Simulation summary

With DFT (PBE), we obtain for the Ge_Ga defect (site 1 of 5) in Al1 As6 Ga5 (#156) (site fraction 1/15) a lattice constant a of 4.084 Å, a unit cell dimension c of 20.03 Å, a mean distance between the dopant and its 4 nearest neighbours of 2.533 Å and a volume change per atom of 0.953 %.